Computed values

YNaOS [R-3m] by DFT (LDA) -> hole effective mass (harmonic mean over directions) 2.219 m_0
magnesium germanium nitride [No. 166], biaxially strained by +3% in the (10-10) plane, cell otherwise fixed by DFT-PBEsol -> strain energy per atom 24.01 meV per atom, mean in-plane normal stress in the tension-positive convention 12.70 GPa